DFT results

* Ta3Zr2CrN6 (P3m1): PBE density of states within about 0.4 eV of the Fermi level 0.421 states/eV per atom, spin polarisation near the Fermi level 12.82 %, largest spin moment on one atom 2.228 μB